Calculated properties

We ran PBEsol on Ca1 Cu1 Ge2 Pt1(100) surface (I4̄m2) (4.2 Å film) and found that its near-Fermi-level density of states (DOS, window half-width ≈ 0.2 eV) is 0.455 states/eV per atom. We ran PET-OMat-S (machine-learned potential) on the (100) surface of La3Pt3Ni (Imm2) (4.0 Å film) and found that its specific surface energy is 0.84 J/m².